Simulation summary

CH₃OH* → CH₃O* + H*, Ru(101̄5), 2.4 Me-amd nm⁻² precoverage, 1.69 nm² cell, Me-amd: N,N'-dimethylacetamidinate; rev-vdW-DF2 (remark: this method missed its lab check on clean surfaces' barriers; the clean surface's cell may differ in width); energy of the transition state less that on the clean surface, both relative to the gas 0.53 eV